First-principles data

Within PBEsol, YAgP (P-6m2) is found to have a Debye temperature from elastic wave velocities of 331.3 K.

Lu2AlSi2 (Immm) was studied in r2SCAN, where its lowest ω_opt(Γ) (< 0 if imaginary) equals 101.0 cm-1.

Ag2Al2Se2TeS (P1) (at 6 GPa) was studied in CAM-B3LYP, where its calculated bandgap equals 5.1 eV.

Within LDA, Zn3SO2 (Pm) (remark: doubtful: it includes the strain energy of another functional's geometry) is found to have an E_f of -1.3 eV per atom.